Simulation summary

Crystal  Symmetry  System  Theory  Calculated minimum vertical band gap [eV]
rhombohedral Lu2C3N6  #167  -0.8% uniaxial strain along [1-100]  HSE06 hybrid DFT  5.521
Ba2Cu3AgO4  C2/m  -  DFT-LDA  1.512